Computed values

Formula, Space group, System, Functional, Remark, Calculated smallest direct gap [eV]
KNbO3, Amm2, +3% shear strain between [001] and [100], HSE06 hybrid DFT, "doubtful: the cells may differ in a second way, such as a distortion that only some of them made, so their differences needn't come from the stated change", 4.620
monoclinic C6H8N2O3, C2/c, at 3 GPa, HSE06+D3(BJ), -, 4.448